First-principles data

Task: estimate the r²SCAN+D3(BJ) result for GeInTe3 [P-31m, no. 162].
Answer: unit cell dimension a 7.145 Å, unit cell dimension c 7.225 Å, theoretical density 5.930 g/cm3, mean NN distance 2.627 Å and mean layer spacing 7.225 Å

Q: What does DFT-PBEsol give for double perovskite O6SbSr2Y(0 1 0) surface (slab thickness = 5.9 Å)?
A: The γ_surf is 1.22 J m⁻².

Q: What does HSEsol give for Co3FeNi8(10-10) surface [P-31m, no. 162] (slab thickness = 11.0 Å) (remark: doubtful: the cells may be in different spin or electronic states, so their differences needn't come from the stated change)?
A: The density of states N(E) averaged over approximately EF ± 0.2 eV is 0.249 states/eV per atom, the spin polarization around the Fermi energy is -29.89 % and the max. atomic spin moment ms is 3.392 μ_B.

Task: estimate the DFT (LDA) result for a S substitutional on P (site 4 of 6) in AlAsIn6P6 [P1, no. 1] (site fraction 1/12) (remark: doubtful: it includes the strain energy of another functional's geometry).
Answer: substitutional energy -0.05 eV

Q: What does DFT-r2SCAN give for a Te substitutional on As (site 4 of 4) in Al2As4Ga5Sb3 [Cm, no. 8] (site fraction 1/12) (remark: doubtful)?
A: The substitutional energy is 0.81 eV.

Task: estimate the DFT-r2SCAN result for a neutral vacant N site in CrNTi [P4/nmm, no. 129] (24-atom supercell).
Answer: density of states N(E) averaged over approximately EF ± 0.4 eV 0.525 states/eV per atom

Q: What does DFT (LDA) give for a neutral vacant In site (site 3 of 8) in AsIn8P3Sb4 [Pm, no. 6] (supercell size: 32 atoms, reference: pure elements) (remark: doubtful: it includes the strain energy of another functional's geometry)?
A: The formation energy E_f is 2.97 eV.

Q: What does r²SCAN+rVV10 give for Al2Ga3InN6(10-10) surface [P31m, no. 157] (slab thickness = 14.5 Å)?
A: The γ_surf is 2.37 J m⁻².